Simulation summary

## L12 Fe3Ga, (111) surface, 6.3 Å thin film
DFT-PBE results
γ_surf: 1.85 J/m²

## CaPd2As2 in I4/mmm, (100) surface, 6.5 Å thin film
PET-OMat-S (machine-learned potential) results
γ_surf: 0.68 J/m²

## YAlInN3 in P3m1, (11-20) surface, 6.5 Å film
DFT-PBE results
remark: doubtful: it includes the strain energy of another functional's geometry
γ_surf: 1.56 J/m²

## Nb2Cr2CN in P4mm, (110) surface, 6.4 Å thin film
DFT (LDA) results
remark: doubtful
γ_surf: 2.37 J/m²

## YPaO4 in I41/amd, (110) surface, 3.8 Å thin film
DFT (r2SCAN) results
γ_surf: 1.20 J/m²

## Ru2PtNi in Cm, (010) surface, 8.0 Å thin film
DFT-PBEsol results
γ_surf: 2.92 J/m²

## beta-BaZn2P2, (100) surface, 7.9 Å thin film
r²SCAN+SOC results
remark: doubtful: it includes the strain energy of another functional's geometry
γ_surf: 0.85 J/m²

## Li2Pt in P6/mmm, (11-20) surface, 12.5 Å thin film
DFT-PBE results
remark: doubtful: it includes the strain energy of another functional's geometry
γ_surf: 0.86 J/m²